Calculated properties

Q: What does r2SCAN+U give for HfMoO4 (010) [C2/m, no. 12] (O termination above HfMoO2)?
A: The surface energy is 1.3 J/m².

Q: What does r2SCAN+U give for a disordered solid solution of LaY0.875V0.125O3 [Pnma, no. 62]?
A: The volume is 15 Å³ per atom.